DFT results

1. Chevrel-phase Mo3Te4, Br(Te) center (3-fold site), 1 in 16: r²SCAN energy of substitution -0.80 eV
2. SnO, N(O) center in a sheet, 5.56% N: r²SCAN+rVV10 average DOS within approximately ±0.4 eV of the Fermi level 0.142 states/eV per atom
3. monoclinic Y4SbBi3 in P2/c, neutral Va(Bi) center (site 1 of 3), 32-atom cell: r²SCAN (remark: doubtful: the average over energy may be far from the value at the Fermi level itself, and can even change the other way) average DOS within approximately ±0.4 eV of the Fermi level 0.217 states/eV per atom
4. FeNi6 in I4/mmm: GGA-PBEsol enthalpy of formation -0.02 eV/atom